DFT results

monoclinic molybdenum oxide tribromide (MoOBr₃) [P2₁/c] by r2SCAN+U+rVV10 -> D_calc 4.59 g/cc, energy relative to competing phases 17 meV atom⁻¹
O3-lithium chromite by r2SCAN+U -> modulus of elasticity in shear 87 GPa, Young's modulus 216 GPa
ternary skutterudite Ge3Ir2S3 [R-3] by r2SCAN+rVV10 -> modulus of elasticity in shear 88 GPa, Young's modulus 219 GPa
tetragonal Cu1 P1 Zr4 [P4/mcc] by r2SCAN, from the Fermi surface -> mean plasma frequency 3.00 eV
high-pressure orthorhombic iron tetraphosphide by r2SCAN+rVV10 -> magnetic moment 0.00 Bohr magnetons per atom
LaZnPO [P4/nmm] by r²SCAN -> modulus of elasticity in shear 45 GPa, Young's modulus 113 GPa
tetragonal aluminium orthophosphate (AlPO₄) [I-4] by r2SCAN+rVV10 -> modulus of elasticity in shear 23 GPa, Young's modulus 51 GPa [experiment: AlPO4 (α-quartz type, P3121): shear modulus = 33.02 GPa (298 K, Hill average from single-crystal constants, ultrasonic pulse)]
rhombohedral Cu2 Sc2 Zn15 [R-3m] by isotropic Eliashberg theory in r2SCAN -> superconducting transition temperature from isotropic Eliashberg theory 0.5 K
MgPtO3 [R3c] by HSE06 -> calculated E_g (direct) 2.82 eV
tetragonal Al1 Nb1 Zn2 [P4/mmm] by r²SCAN -> formation energy from the elements -0.33 eV per atom
Zr2TiN [P63/mmc] by r²SCAN -> √⟨v_F²⟩ 3.04 10⁵ m/s, ω_p (E ∥ a) 3.36 eV, plasma frequency ω_p along b 3.36 eV, ω_p (E ∥ c) 3.07 eV
monoclinic Li1 S3 Sb1 Sr1 [P2₁/c] by r²SCAN -> formation energy from the elements -1.36 eV per atom
CdIn2GeN4 [I-42m] by AMSET without the carriers' screening of phonons (r2SCAN's bands fitted to HSE06's, with spin-orbit coupling) -> μ_h (AMSET, 300 K) 73 cm²/(V s), maximum p-type power factor at room temperature from AMSET 18.2 μW/(cm K²), Seebeck coefficient calculated with AMSET at room temperature and a hole concentration of 10¹⁹ cm⁻³ 327 μV K⁻¹, maximum p-type thermoelectric figure of merit at room temperature (assumed κ_L) 0.32, hole drift mobility along the second-best axis at room temperature from AMSET 53 cm²/(V s), Fröhlich scattering rate for holes in the pristine material at room temperature 23.2 per ps
monoclinic La1 O6 Sb1 Sr2 [P2₁/c] by G0W0@r2SCAN, before the exciton -> calculated fundamental gap from G0W0 without electron–hole interaction 6.25 eV
Sc2CoGa8 [P4/mmm] by r²SCAN -> formation energy from the elements -0.47 eV per atom
monoclinic Ag1 Cd2 In1 S4 [Cm] by r2SCAN+rVV10 -> formation energy from the elements -0.65 eV per atom
hexagonal Au2 Y1 Zn3 [P6/mmm], (10-10) surface plane by r²SCAN -> E_surf 1.24 J/m2
monoclinic Ge1 S4 Tl4 [Cc] by HSE06 with spin-orbit coupling -> CBM spin splitting (HSE06) 97 meV, HSE06+SOC band gap 2.12 eV, uniaxial share of the spin texture around the valence band maximum, calculated with HSE06 75 %, HSE06 spin-splitting energy ΔE at the VBM 16 meV, HSE06 k-linear spin-splitting coefficient at the VBM 0.13 eV Å, difference between the minimum direct gap and the fundamental gap (HSE06+SOC) 0.18 eV [experiment: Ge1 S4 Tl4 (phase not stated): band gap = 2.1 eV]
BaBiBS4 [C2/m] by r²SCAN -> maximum zone-center phonon frequency without the nonanalytic correction 910 1/cm
SmMn4Al8 [I4/mmm] by r²SCAN (remark: 4f moments left out) -> maximum on-site magnetic moment 2.81 μB, μ_0M_s 0.00 T, magnitude of the spin polarisation of the Fermi-level density of states 0.00 %, lowest energy among non-FM spin configurations, referenced to FM -14 meV per magnetic atom
Cs2Zr(BO3)2 [R-3m] by r²SCAN -> modulus of elasticity in shear 34 GPa, Young's modulus 81 GPa
monoclinic Ac1 Hg1 In1 [C2/m] by r²SCAN -> bulk elastic modulus 52 GPa
Zr9TiIn2 [Pmmm] by r²SCAN -> calculated E_gap 0.00 eV
B2 RuGa by r²SCAN -> bulk elastic modulus 227 GPa